{"compound": "LaScTiBiO6", "space_group": "Pm", "method": "GGA-PBEsol", "remark": "doubtful: the cell and its end members may not have kept one structure", "mixing enthalpy with respect to Pmm2 LaSc2BiO6 and Pmm2 LaTi2BiO6 [meV atom⁻¹]": -8.146}